Q: What does r2SCAN give for PtAl5 (P-3m1, No. 164)?
A: The volumetric mass density is 5.816 g/cc, the average nearest-neighbor distance is 2.712 Å, the cell length a is 2.881 Å, the cell parameter along the c axis is 13.10 Å and the average distance from the Pt site to its 6 nearest neighbors is 2.611 Å.

Q: What does HSE06 give for Cd2Zn4S5Se (R3m)?
A: The volumetric mass density is 4.509 g/cc, the average nearest-neighbor distance is 2.383 Å, the cell length a is 3.969 Å, the cell parameter along the c axis is 58.77 Å and the average distance from the Cd site to its 4 nearest neighbors is 2.522 Å.